Computed values

r2SCAN+rVV10 run on Sn(NMe2)4 adsorbed on dried amorphous SiO2, with strained, exposed Si and 1.4 free OH per nm², undissociated, 0.69 molecules/nm² (remark: one small patch, and a learned potential made the glass; the surface is metastable, as it has a lower form) finished: surface distortion energy = 3.30 eV, adsorbate distortion energy = 1.64 eV, interaction energy of the deformed adsorbate and surface = -8.34 eV, non-local dispersion part of the adsorption energy = -0.74 eV
r2SCAN + T-matrix and Boltzmann transport run on zinc-blende InAs (F-43m), B on In's site, neutral, 1e20 defects/cm³ (remark: this method missed its lab check; the host's gap nearly or wholly closes in this functional) finished: LTC at room temperature with the defect modelled solely by its mass difference ΔM = 18.7 W m-1 K-1, lattice thermal conductivity at room temperature with defect scattering from force-constant changes only = 16.8 W m-1 K-1